DFT results

crystal & space group & case & functional & remark & result \\
\hline
wurtzite ZnO & P63mc & V_Zn-Al_Zn associate, charge +1, spin 1, about Cs symmetry, nucleus: O with 3 Zn at 1.89 to 1.91 Å, 3.47 Å from the atom with the most spin & HSE06 & - & smallest-magnitude principal value of the ¹⁷O hyperfine tensor -0.43 MHz; ¹⁷O principal hyperfine coupling constant (middle by magnitude) -1.33 MHz; ¹⁷O HFC principal value Aii (greatest in magnitude) -12.0 MHz; core correction A1c to the ¹⁷O Fermi-contact hyperfine coupling 3.49 MHz \\
the gas-phase dissociative ionization e⁻ + TeHF → TeH⁺ + F + 2 e⁻ & - & - & ωB97M-V//ωB97X-D3(BJ) & not checked against measurements & thermodynamic threshold energy at 0 K 12.42 eV \\
the gas-phase reaction RuCl3 → RuCl2 + Cl & - & - & a collision-limit estimate on CCSD(T)//PBE0-D3(BJ) with Lindemann falloff & not checked against measurements; the program warned about an electronic state; spin-orbit coupling is treated only roughly & log₁₀ kub (s⁻¹), upper bound at T = 300 °C and p(N2) = 100 Pa -6.5 \\
otherwise clean silicon(001)-2×1, strained by −3.0% in-plane & - & reaction H* + H* → H2(g) (recombinative desorption) at neighbouring atoms of two dimers in one row (Si-H and Si-H), 2.22 nm² slab cell & r2SCAN+rVV10 & not checked against measurements; a state with two lone dangling bonds may have a lower, spin-polarized form & reaction energy to the separated products 1.80 eV; reaction energy, final state = products on the surface before desorption 1.73 eV; energy needed to release the adsorbed product into the gas phase 0.07 eV \\
layered hexagonal Zn0.67Mg0.33O (layers constrained to be planar) doped with 4.17% Na on the cation sublattice and charge-compensated by 2.08% vacancies on the O sublattice & - & fully relaxed Zn30Mg16Na2O47 supercell, one special quasi-random structure & r2SCAN & not checked against measurements & a-axis length 3.469 Å; cell length c 4.337 Å \\
cubic Y3SnC & Pm-3m & after r2SCAN structural relaxation & PBEsol + Boltzmann transport with a constant mean free path & the same calculation in r2SCAN missed its lab check & apparent charge-carrier density from the modulus of the mean Hall constant at 295 K 0.998 ×10²² cm⁻³; μH(295 K) per nm of mean free path 2.71 cm²/(V s) \\
isolated system of two neutral barium atoms & - & energetically lowest electronic state obtained & scalar-relativistic r2SCAN & - & energy of the second-lowest electron configuration found relative to the lowest at r = 1.8 Å 0.22 eV; energy of the second-lowest electron configuration found relative to the lowest at r = 2 Å 0.16 eV; energy of the second-lowest electron configuration found relative to the lowest at r = 2.2 Å 0.46 eV; energy of the second-lowest electron configuration found relative to the lowest at r = 2.4 Å 0.42 eV; energy of the second-lowest electron configuration found relative to the lowest at r = 2.6 Å 0.44 eV; energy of the second-lowest electron configuration found relative to the lowest at r = 2.8 Å 0.32 eV \\
amorphous In-Ga-Zn-O (In:Ga:Zn = 10:1:1) & - & In atom (with a share of the trapped electrons; neighbours O at 2.06, 2.15, 2.30 and 2.40 Å; H at 1.75 Å; nearest metal Ga at 3.24 Å; 1.75 Å from the defect) at an O vacancy holding one H (charge -1; as H on metal; the missing O was bonded to 3 In; nearest metals Ga at 1.6 Å, In at 2.1 Å, In at 2.1 Å, In at 2.2 Å and In at 3.9 Å) & r2SCAN & such values missed their lab check, which had only other elements; a learned potential made the glass; it may ionize in a larger cell; metals trap two of the electrons, and in HSE06 such forms are almost never as stable as charge +1 & ¹¹⁵In NMR quadrupolar coupling parameter C_Q -481 MHz; quadrupolar asymmetry parameter ηQ 0.30 \\
the gas-phase dissociative electron attachment e⁻ + PhPO3H2 → Ph + PO(OH)2⁻ & - & parent molecule: phenylphosphonic acid & r2SCAN-D4//ωB97X-D3(BJ) & not checked against measurements & thermodynamic threshold energy at 0 K 1.86 eV \\
tantalum at the coincidence-lattice interface of molybdenum (110) with the titanium-terminated (111) face of TiN & - & 0.98 nm² of interface per solute atom, surface cell ratio 14:13, relative rotation 0.8°, residual TiN strain 0.2% / -2.7% & RPBE & the same calculation in r2SCAN missed its lab check; an idealized interface, with no sites tried inside the TiN & change in ideal work of separation per segregant atom, Rice-Wang thermodynamic model, segregant on the TiN fracture surface (negative if embrittling) 2.40 eV \\
layered hexagonal AlN doped with 8.33 cat% B, held flat & - & in-plane lattice fixed to that of wurtzite (0001) at +2% biaxial strain, one Al44B4N48 special quasirandom structure & r2SCAN+rVV10 & not checked against measurements & ΔE relative to the wurtzite film 286.0 meV per formula unit \\
dehydrated surface of amorphous SiO2 bearing strained, exposed Si centers and 1.4 free OH groups per square nanometer & - & reaction Ge2H6 → Ge2H5* + H* (with the H going to the surface's O, opening one of the surface's Si-O bonds), lateral cell area: 1.45 nm² & optB88-vdW//r2SCAN+rVV10 & not checked against measurements; one patch of a glass that a learned potential made; the slab has a lower form & reaction energy from the separated reactants to the adsorbed products -1.37 eV \\
isolated TiO2(100) slab of 10 cation planes built from the α-PbO2-like Pbcn phase & - & indices defined for lattice constants 4.5, 5.5, 4.9 Å, nothing adsorbed & r2SCAN+rVV10 & not checked against measurements & ⟨dM–O⟩ for surface μ_2-O 1.82 Å; mean Bader charge qB of μ_2-O at the surface -1.04 e; ⟨dM–O⟩ for surface μ_3-O 1.96 Å; mean Bader charge qB of μ_3-O at the surface -1.19 e \\
gaseous tetramethoxygermane (Ge(OMe)4) & - & C atom (bonded to 3 H and O; one of 4 alike), free molecule & r2SCAN on r2SCAN+rVV10 geometries & - & ground-state QTAIM charge of C 0.51 e; net Bader charge of the core-ionized carbon atom, core-hole charge included -0.56 e \\
Si2H6* → 2 SiH3* on Si-terminated CoSi2(111) & - & - & harmonic transition-state theory on optB88-vdW//rev-vdW-DF2 & the same calculation in rev-vdW-DF2 missed its lab check on barriers; an adsorbed state has a lower form, perhaps behind a barrier & log10 of the forward rate coefficient in s⁻¹ at 200 °C 2.4; log10 of the forward rate coefficient in s⁻¹ at 300 °C 4.0; log10 of the forward rate coefficient in s⁻¹ at 400 °C 5.1 \\
amorphous In-Ga-Zn-O (In:Ga:Zn = 3:1:1) & - & In atom (neighbours O at 2.10, 2.11, 2.19, 2.21, 2.22 and 2.33 Å; nearest metal In at 3.00 Å; 3.0 Å from the defect) at interstitial H (charge 0; as H on metal; nearest metals Zn at 1.7 Å, Zn at 2.0 Å, In at 2.9 Å, In at 3.0 Å and In at 3.2 Å) & r2SCAN & a learned potential made the glass; the structure isn't a minimum in HSE06; this form is never the stable one in HSE06 & spin-up minus spin-down s-electron count in the atomic PAW sphere -0.002 electrons; atomic p spin population (PAW sphere) -0.002 electrons; l = 2 spin population in the atom's PAW augmentation sphere 0.000 electrons \\